First-principles data

1. C₂H₆Cl₂STe [P2₁]: HSE06+D3 ⟨d⟩ from the Te site to its 3 NNs 2.550 angstrom
2. TiMoReTe₆ [Cm]: r²SCAN+rVV10 ⟨d⟩ from the Te site to its 3 NNs 2.728 angstrom
3. Hf₂Sn₃Te₁₀ [C2/m]: r²SCAN+D3(BJ) ⟨d⟩ from the Te site to its 3 NNs 2.931 angstrom
4. MoVPt₂Te₈ [P2]: r²SCAN+rVV10 (remark: doubtful) ⟨d⟩ from the Te site to its 3 NNs 2.726 angstrom